Compound	Space group	Case	Method	Remark	Result
cobalt silicide CoSi2	No. 225	fluorite lattice, [111] tensile loading under constant 4 GPa hydrostatic confinement, all other strains free to relax, stress and strain as increments from the hydrostatic preload	r2SCAN meta-GGA	the structure may change to another form before the highest stress	bond length d of the most stretched Si–Si pair at a tensile strain of 22.5% 3.069 angstrom
WSi2	I4/mmm	C11b structure, in tension along [100], other stresses relaxed	r2SCAN meta-GGA	-	bond length d of the most stretched Si–Si pair at a tensile strain of 0% 2.628 angstrom; bond length d of the most stretched Si–Si pair at a tensile strain of 1% 2.636 angstrom; bond length d of the most stretched Si–Si pair at a tensile strain of 2.5% 2.647 angstrom; bond length d of the most stretched Si–Si pair at a tensile strain of 5% 2.667 angstrom; bond length d of the most stretched Si–Si pair at a tensile strain of 7.5% 2.688 angstrom; bond length d of the most stretched Si–Si pair at a tensile strain of 10% 2.710 angstrom
Si	No. 227	relaxed shear on the (111) plane in the [11-2] direction at a fixed hydrostatic pressure of −2 GPa, stress and strain measured from equilibrium at that pressure	r2SCAN meta-GGA	-	separation of the neighboring silicon atoms pulled apart most when sheared to 38.5% strain 2.447 angstrom; separation of the neighboring silicon atoms pulled apart most when sheared to 42% strain 2.455 angstrom; separation of the neighboring silicon atoms pulled apart most when sheared to 45.5% strain 2.463 angstrom
titanium silicide TiSi2	No. 70	C54 cell with b < a < c, fully relaxed shear deformation in the (001)[110] slip system	r2SCAN meta-GGA	-	separation of the neighboring silicon atoms pulled apart most when sheared to 28% strain 3.061 angstrom